Compound  Case  Functional  r(Fe–F) [Å]  Shortest Fe–O(water) distance [Å]  Longest Fe–water bond distance [Å]
[FeF(H2O)5]+ (solvent: water)  octahedral, quintet  B3LYP-D4/C-PCM with no outer waters  1.920  2.195  2.211